formula & space group & theory & Hill shear modulus [GPa] & Young's modulus (Voigt–Reuss–Hill average) [GPa] & single-crystal elastic constant C11 [GPa] & single-crystal elastic constant C12 [GPa] & single-crystal elastic constant C13 [GPa] & single-crystal elastic constant C33 [GPa] \\
\hline
Ca2Ni6SiC & R-3m & MACE-MPA-0 (machine-learned potential) & 46.47 & 122.8 & 174.8 & 79.13 & 91.07 & 156.7 \\